{"formula": "orthorhombic Lu2Ni2Ga", "sg": "Immm", "xc": "DFT (r2SCAN)", "lowest optical phonon at the zone centre (negative if imaginary) [cm⁻¹]": 107.7}